First-principles data

At the DFT (r2SCAN) level, V2O3(SO4)2 (C2/c) shows a ρ of 3.04 g/cc, a decomposition energy ΔEd (compound minus competing phases) of 6 meV per atom and a cohesive energy per atom of 4.95 eV atom⁻¹. According to r2SCAN+rVV10, PdPt2Te6 (P-31m) has a ρ of 9.38 g/cc, a decomposition energy ΔEd (compound minus competing phases) of -1 meV per atom, a cohesive energy per atom of 3.93 eV atom⁻¹ and a DOS(EF) of 0.39 per eV per atom. At the r2SCAN+rVV10 level, TaNb4Se2S2 (C2/m) shows a ρ of 8.02 g/cc, a decomposition energy ΔEd (compound minus competing phases) of 31 meV per atom, a cohesive energy per atom of 6.13 eV atom⁻¹ and a DOS(EF) of 0.44 per eV per atom. At the DFT (r2SCAN) level, Y2TcAl3 (P6_3/mmc) shows a ρ of 5.05 g/cc, a decomposition energy ΔEd (compound minus competing phases) of -43 meV per atom, a cohesive energy per atom of 4.77 eV atom⁻¹ and a DOS(EF) of 0.49 per eV per atom. According to r2SCAN+rVV10, Tl2ZrTe3 (P21/m) has a ρ of 7.39 g/cc, a decomposition energy ΔEd (compound minus competing phases) of -5 meV per atom and a cohesive energy per atom of 3.75 eV atom⁻¹. According to DFT (r2SCAN), Y2ZrCo2 (Immm) has a ρ of 6.21 g/cc, a decomposition energy ΔEd (compound minus competing phases) of 101 meV per atom, a cohesive energy per atom of 4.75 eV atom⁻¹ and a DOS(EF) of 0.84 per eV per atom. According to DFT (r2SCAN), perovskite CaMoO3 has a ρ of 5.16 g/cc, a decomposition energy ΔEd (compound minus competing phases) of 35 meV per atom, a cohesive energy per atom of 5.86 eV atom⁻¹ and a DOS(EF) of 0.25 per eV per atom. Experiment gives CaMoO3 (Pnma) a density of 5.171 g/cm³ (perovskite type, X-ray cell volume). At the r2SCAN+rVV10 level, lanthanum orthoantimonate (LaSbO4) (P2_1/c) shows a ρ of 6.18 g/cc, a decomposition energy ΔEd (compound minus competing phases) of -36 meV per atom and a cohesive energy per atom of 5.67 eV atom⁻¹. According to DFT (r2SCAN), MgRh6Si4 (P-6m2) has a ρ of 8.12 g/cc, a decomposition energy ΔEd (compound minus competing phases) of -12 meV per atom, a cohesive energy per atom of 5.67 eV atom⁻¹ and a DOS(EF) of 0.33 per eV per atom. At the DFT (r2SCAN) level, Mg3MoN4 (Pmn2_1) shows a ρ of 3.65 g/cc, a decomposition energy ΔEd (compound minus competing phases) of -82 meV per atom and a cohesive energy per atom of 4.74 eV atom⁻¹. According to DFT (r2SCAN), Ba3Fe2WO9 (P6_3mc) has a ρ of 6.94 g/cc, a decomposition energy ΔEd (compound minus competing phases) of -2 meV per atom and a cohesive energy per atom of 5.86 eV atom⁻¹. At the DFT (r2SCAN) level, Sr7Al12HfO24Se2 (Cm) shows a ρ of 3.45 g/cc, a decomposition energy ΔEd (compound minus competing phases) of 82 meV per atom and a cohesive energy per atom of 6.10 eV atom⁻¹.